DFT results

* HfZrTiGeO₈ (#16): PBEsol+U mean atomic volume 10.3 Å^3/atom